DFT results

HfSTe (C2/m) | LDA | density of states within about 0.2 eV of the Fermi level: 0.172 states/eV per atom
hexagonal NbSi<sub>2</sub> | r2SCAN | density of states within about 0.2 eV of the Fermi level: 0.351 states/eV per atom
1T-TiSe<sub>2</sub> (P-3m1), 2D sheet, 3L | LDA | density of states within about 0.2 eV of the Fermi level: 0.327 states/eV per atom
AuSn2 (I4/mmm), (001) surface, 12.9 Å film | WC | density of states within about 0.2 eV of the Fermi level: 0.380 states/eV per atom
Pt<sub>2</sub>GeSi (Pmc2<sub>1</sub>), (010) face, thickness t = 6.0 Å | PBEsol | density of states within about 0.2 eV of the Fermi level: 0.573 states/eV per atom
C49 TiSi<sub>2</sub> (Cmcm), (001) face, thickness t = 8.9 Å | r2SCAN (remark: doubtful) | density of states within about 0.2 eV of the Fermi level: 0.311 states/eV per atom
IrRu (P4/mmm), (110) face, thickness t = 5.7 Å | PBEsol | density of states within about 0.2 eV of the Fermi level: 1.432 states/eV per atom
orthorhombic CrB, (001) face, thickness t = 5.8 Å | rev-vdW-DF2 | density of states within about 0.2 eV of the Fermi level: 0.783 states/eV per atom | spin polarisation near the Fermi level: 25.36 % | largest spin moment on one atom: 1.167 μB
Ru<sub>2</sub>WZr<sub>3</sub>Si<sub>3</sub> (Amm2), (010) face, thickness t = 17.8 Å | r2SCAN | density of states within about 0.2 eV of the Fermi level: 0.494 states/eV per atom
marcasite FeTe<sub>2</sub> (Pnnm), (110) face, thickness t = 11.9 Å | r2SCAN (remark: doubtful) | density of states within about 0.2 eV of the Fermi level: 0.731 states/eV per atom
TaNiSi (F-43m), (110) surface, 9.9 Å film | PBE | density of states within about 0.2 eV of the Fermi level: 0.387 states/eV per atom
SnSiS<sub>2</sub>Te<sub>2</sub> (Pm), 2D sheet, 2L | PBE+D3(BJ) | density of states within about 0.2 eV of the Fermi level: 0.362 states/eV per atom
PtNiGe2 (P21/m), (010) surface, 7.2 Å film | PBEsol | density of states within about 0.2 eV of the Fermi level: 0.502 states/eV per atom
Ni<sub>2</sub>RuSi<sub>6</sub> (Immm), (001) face, thickness t = 5.8 Å | PBEsol | density of states within about 0.2 eV of the Fermi level: 0.478 states/eV per atom
ZrHfSe<sub>2</sub>Te<sub>2</sub> (P2/m), 2D sheet, 1L | LDA | density of states within about 0.2 eV of the Fermi level: 0.148 states/eV per atom
AlNaSi (P4/nmm) | RPBE | density of states within about 0.2 eV of the Fermi level: 0.131 states/eV per atom
Ti (Fm-3m), (001) surface, 12.2 Å film | PBEsol | density of states within about 0.2 eV of the Fermi level: 2.047 states/eV per atom
Re<sub>4</sub>KRbAs<sub>4</sub> (C2/m), (010) face, thickness t = 7.9 Å | LDA | density of states within about 0.2 eV of the Fermi level: 0.755 states/eV per atom
ZrHf<sub>4</sub>N<sub>5</sub> (Immm), (010) face, thickness t = 9.1 Å | r2SCAN | density of states within about 0.2 eV of the Fermi level: 0.410 states/eV per atom
tetragonal rutile VO<sub>2</sub>, (100) face, thickness t = 9.1 Å | PBEsol | density of states within about 0.2 eV of the Fermi level: 0.418 states/eV per atom | spin polarisation near the Fermi level: 86.80 % | largest spin moment on one atom: 1.036 μB
CSi<sub>3</sub> (R3m), (11-20) face, thickness t = 9.9 Å | PBEsol | density of states within about 0.2 eV of the Fermi level: 0.306 states/eV per atom
Ni (Fm-3m), (001) surface, 8.8 Å film | vdW-DF-cx | density of states within about 0.2 eV of the Fermi level: 1.777 states/eV per atom | spin polarisation near the Fermi level: -79.99 % | largest spin moment on one atom: 0.728 μB
TaAs (P-6m2) | PBEsol | density of states within about 0.2 eV of the Fermi level: 0.144 states/eV per atom
Mo<sub>2</sub>Nb (P-3m1), (0001) face, thickness t = 14.0 Å | rVV10 | density of states within about 0.2 eV of the Fermi level: 0.820 states/eV per atom
InP, (110) surface slab, ca. 8 Å thick, outermost indium exchanged for gallium | PBE | density of states within about 0.2 eV of the Fermi level: 0.373 states/eV per atom
α-Bi, (10-11) face, thickness t = 14.8 Å | PBEsol (remark: doubtful) | density of states within about 0.2 eV of the Fermi level: 0.178 states/eV per atom
NiW<sub>2</sub> (I4/mmm), (100) face, thickness t = 8.0 Å | PBE | density of states within about 0.2 eV of the Fermi level: 0.923 states/eV per atom
3R-NbS<sub>2</sub> (R3m) | LDA | density of states within about 0.2 eV of the Fermi level: 0.931 states/eV per atom | mean Fermi velocity: 2.338 10⁵ m/s
GaLi<sub>2</sub> (Cmcm), (010) face, thickness t = 9.4 Å | PBEsol+D3(BJ) (remark: doubtful) | density of states within about 0.2 eV of the Fermi level: 0.428 states/eV per atom
VWO<sub>4</sub> (Cmmm) | r2SCAN (remark: not the ground state) | density of states within about 0.2 eV of the Fermi level: 0.247 states/eV per atom | spin polarisation near the Fermi level: 68.51 % | largest spin moment on one atom: 1.350 μB
Mo<sub>3</sub>CP<sub>2</sub> (R32), (10-10) face, thickness t = 6.2 Å | r2SCAN | density of states within about 0.2 eV of the Fermi level: 0.589 states/eV per atom
AlMg (R-3m), (10-10) face, thickness t = 5.3 Å | PBEsol | density of states within about 0.2 eV of the Fermi level: 0.447 states/eV per atom